Computed values

amorphous In-Zn oxide (In:Zn = 2:1), In atom (bonded to 5 O and 1 H; to 5 O without the defect; 2.08 Å from the defect) at an O vacancy holding one H (charge +1; as H on metal; the missing O was bonded to 3 In and 1 Zn; nearest metals Zn at 1.8 Å, In at 2.1 Å, In at 2.3 Å, In at 2.6 Å and In at 3.4 Å) | LAK on r2SCAN geometries (remark: such values missed their lab check, which had only other elements; a learned potential made the glass) | nuclear quadrupole interaction constant C_Q(¹¹⁵In) 197 MHz